crystal  method  remark  log10 of the forward rate constant in s⁻¹ (200 °C)  log10 of the forward rate constant in s⁻¹ (300 °C)  log10 of the forward rate constant in s⁻¹ (400 °C)  log10 of the backward rate constant in s⁻¹ (300 °C, per site at unit coverages)
surface reaction cyclo[CH(O)CHCH2CH2CHCH](ads) → cyclo[CH(O)CHCH2CHCHCH](ads) + H(ads) on Ir(211)  harmonic transition-state theory on rev-vdW-DF2  this method missed its lab check on barriers  11.6  11.8  12.0  4.2